Task: estimate the r2SCAN meta-GGA result for BaZn2Ga2 (I4/mmm).
Answer: distance between the nearest zinc and gallium atoms 2.64 Å and distance between the nearest barium and zinc atoms 3.43 Å

Q: What does r2SCAN+rVV10 give for K4BiF (Cmcm)?
A: The formation enthalpy is -1.32 eV/atom.

Task: estimate the r2SCAN+U result for CoGaRhO4 (P4_122).
Answer: theoretical energy band gap 1.98 eV

Task: estimate the HSE06 hybrid DFT result for rubidium calcium tantalate (RbCa2Ta3O10) (P4/mmm).
Answer: theoretical energy band gap 3.69 eV

Task: estimate the r2SCAN meta-GGA result for BaCu3 (Pmmn).
Answer: elastic constant C44 16.5 GPa, elastic constant C55 2.7 GPa and elastic constant C66 33.5 GPa

Q: What does r2SCAN shifted to the HSE06 gap give for Cs3LaNb2O8 (P-3m1)?
A: The direct absorption edge (α = 1 μm⁻¹) is 6.00 eV, the theoretical excess of the optical onset over the energy gap is 0.09 eV, the direct absorption edge (α = 10 μm⁻¹) is 6.40 eV, the linear absorption coefficient (direct transitions, 589 nm) is 0.00 per μm and the η_max of an ideal 0.5 μm thick solar cell (direct transitions only) is 0.0 %.

Q: What does r2SCAN meta-GGA give for Hf6ZnSb2 (P-62m)?
A: The CIELAB lightness is 77, the a* is 0.00, the b* is 2 and the metric chroma C*_ab is 2.

Q: What does r2SCAN+rVV10 give for C11H24BrNO2 (P-1)?
A: The m*_h (9° off [110]) is 34 m_0.

Task: estimate the r2SCAN meta-GGA result for LiH2PO4 (Pna21).
Answer: elastic constant C11 46.7 GPa, elastic constant C12 20.5 GPa, elastic constant C13 26.6 GPa, elastic constant C22 63.1 GPa, elastic constant C23 21.1 GPa and elastic constant C33 63.1 GPa

Q: What does r2SCAN meta-GGA give for RbLuP2S6 (P-1)?
A: The conduction-band effective mass at 7° from [011] is 0.87 m_0, the m_e* (28° from [100]) is 2.3 m_0 and the conduction-band effective mass at 9° from [1−11] is 3.0 m_0.

Q: What does r2SCAN meta-GGA give for MgSc2SnO6 (R3)?
A: The distance between the nearest tin and oxygen atoms is 2.04 Å, the distance between the nearest scandium and oxygen atoms is 2.05 Å and the distance between the nearest magnesium and oxygen atoms is 2.06 Å.

Q: What does r2SCAN meta-GGA give for SrAlVO5 (C2/c)?
A: The electron effective mass for density of states calculations is 2.8 m_0, the N_c at room temperature is 1.2e+20 cm⁻³, the spacing of the two lowest CBs is 0.21 eV, the effective mass (holes) is 14 m_0, the valence band DOS mass is 22 m_0 and the effective DOS N_v (T = 300 K) is 2.5e+21 cm⁻³.